We ran r2SCAN-D4/SMD//B3LYP-D4 on OH⁻-induced Si–H bond rupture in Si(SiH3)3-H (a molecular model of silicon) in aqueous media (2 further explicit waters, etchant at 1 mol/L, associative path) (remark: this method missed its lab check) and found that its Δ‡G at 25 °C (greatest increase from the reactants or any preceding local minimum) is 59.6 kJ/mol and its log10 of the per-bond transition state theory rate in s⁻¹ at 25 °C in 1 M etchant is 2.4.
We ran ωB97X-D3(BJ) on the transition state of the gas-phase ligand exchange Ni(acac)2 + SiH2I2 → Ni(acac)I + SiH2IOC(CH3)(CHC(CH3)(O)) (triplet path; acac: acetylacetonate) and found that its breaking Ni–O bond length is 1.98 Å, its MBO(Ni–O) for the breaking bond is 0.73, its breaking Si–I bond length is 2.70 Å, its MBO(Si–I) for the breaking bond is 0.73, its d(Ni–I) of the forming bond is 2.61 Å and its Mayer bond order of the developing nickel–iodine bond is 0.60.
When dissolved Ir in TiSi in Pnma (rich limits set by the pure elements or spontaneous vacancies, ignoring other compounds) is calculated with r2SCAN (remark: this method missed its lab check; this route is in doubt), the activation energy for Si-vacancy-mediated diffusion at equilibrium under Ti-rich conditions, referenced to the most stable site is 3.77 eV and the activation energy for Si-vacancy-mediated diffusion at equilibrium under Si-rich conditions, referenced to the most stable site is 5.86 eV.
When a regular Ge-Ge bond with 2 added H in the interfacial region of nitrided GeO2 on Ge(001) (1.1 Å into the Ge from interface 2) is calculated with TASK (remark: one site in one model; shallow levels aren't counted), the stable charge state throughout the Ge band gap is 0.00 e.
We ran HSE06 on interstitial-type Ga defect near the boundary of non-crystalline Al2O3 on non-crystalline InGa3Zn2O8 (5.2 Å into the amorphous Al2O3 from interface 2, bonded to 4 O at charge +3, bonded to 1 O at charge +1) (remark: one site in one model; one charge is only metastable; this method missed its lab check) and found that its Et − Ev (+3/+2), a-InGa3Zn2O8 is 3.59 eV, its E_CBM(a-InGa3Zn2O8) − ε(+3/+2) is -0.73 eV, its Et − Ev (+3/+2), a-Al2O3 is 3.30 eV, its E_CBM(a-Al2O3) − ε(+3/+2) is 2.14 eV, its Et − Ev (+3/+1), a-InGa3Zn2O8 is 3.32 eV and its E_CBM(a-InGa3Zn2O8) − ε(+3/+1) is -0.46 eV.
We ran ωB97M-V//ωB97X-D3(BJ) on the gas-phase dissociation BMe2(dmp) → BMe2 + dmp (dmp: 3-dimethylaminopropyl) (remark: not checked against measurements) and found that its BDE at 0 K is 4.98 eV.
When the etch reaction ZrF4(s) + DME(g) → ZrF4(DME)(g) (DME = 1,2-dimethoxyethane) of bulk ZrF4 in C2/c is calculated with RPBE//r2SCAN+rVV10 (remark: only r2SCAN+rVV10 has a lab check's verdict), the overall ΔE per removed atom is -0.07 eV.
We ran ωB97M-V/SMD//B3LYP-D4 on Si–N bond cleavage in Si(CH3)(NH2)2-NHSiH3 (SiCN cluster model) by HF with HCl in aqueous solution (3 further explicit waters, etchant at 1 mol/L, its parts already together, associative path) (remark: this method missed its lab check; probably overstates the barrier, as another protonated group would leave first; ωB97M-V's Si-N barriers are far below those from measured etch rates) and found that its gas-phase electronic energy component of the Gibbs free energy of activation at 25 °C is 81.2 kJ/mol, its ΔΔG‡_solv (continuum model, 25 °C) is -29.6 kJ/mol, its ΔZPVE term in ΔG‡ (25 °C) is -0.5 kJ/mol, its thermal contribution to the activation enthalpy (excluding zero-point energy) at 25 °C is -6.1 kJ/mol and its entropic contribution (−TΔS‡) to the Gibbs free energy of activation at 25 °C is 12.9 kJ/mol.
We ran LAK on r2SCAN geometries on 3C-SiC (F-43m) with O on 3.12% of the C sites (1.5×10²¹ cm⁻³) (periodic array of neutral dopants, at the undoped r2SCAN lattice, site symmetry 3m, no spin-orbit coupling) (remark: not checked against measurements; another form is close in energy, and other methods may prefer it) and found that its number of free electrons per dopant atom is 2.
We ran r2SCAN on a Ga atom (with a share of the trapped electrons; neighbours O at 1.92, 1.92 and 1.98 Å; nearest metal Zn at 2.62 Å; 3.78 Å from the defect) at an O vacancy holding one H (charge -1; as H on metal; the missing O was bonded to 4 Zn; nearest metals Zn at 1.7 Å, Zn at 2.0 Å, Zn at 2.3 Å, Zn at 2.7 Å and Zn at 3.3 Å) in a-GaZnO (Ga:Zn = 1:2) (remark: such values missed their lab check; a learned potential made the glass; it may ionize in a larger cell; metals trap two of the electrons, and in HSE06 such forms are almost never as stable as charge +1; includes a lasting rearrangement of the glass) and found that its NQCC C_Q for Ga-71 is -20.9 MHz and its EFG asymmetry parameter η is 0.68.
We ran r2SCAN on r2SCAN+rVV10 geometries on one Ar atom in As2Se3 with an amorphous structure (at one cell's lowest site, centred 3.25 Å from the nearest atom of the undisturbed glass, closest contact Ar to Se 3.57 Å) (remark: not checked against measurements; a learned potential made the glass) and found that its dissolution energy (referenced to the free gas, negative if favorable) is 0.05 eV.
We ran HSE06 on P on In's site near the interface of Al2O3 on In-terminated InP(001) (8.6 Å into the InP from interface 2, the lower cation-terminated (001) face of InP against Al2O3, at a site bonded to 4 P) (remark: one site in one model; this method missed its lab check) and found that its (+1/0) charge transition level above the VBM of InP is 1.04 eV, its thermodynamic transition level (+1/0), energy below the conduction band edge of InP is 0.28 eV, its Et − Ev (+1/0), a-Al2O3 is 2.28 eV and its E_CBM(a-Al2O3) − ε(+1/0) is 3.16 eV.